Na3Ti2O2(PO4)2F (Fmm2); r²SCAN; calculated band gap 3.83 eV
ordered LaPd2Sb0.5P1.5 (No. 115); HSE06; calculated band gap 0.00 eV
Mn3Ta2O8 (No. 88); HSE06; calculated band gap 3.85 eV
Ba2Zn2As3 (No. 12); HSE06; calculated band gap 0.57 eV
Ta2RuB2 (No. 128); r²SCAN; calculated band gap 0.00 eV
ordered K0.5Li0.5I (No. 63); HSE06; calculated band gap 4.89 eV
YRh2Zn10 (No. 69); r²SCAN; calculated band gap 0.00 eV
C10H10N12O2Zn (No. 14); HSE06; calculated band gap 4.04 eV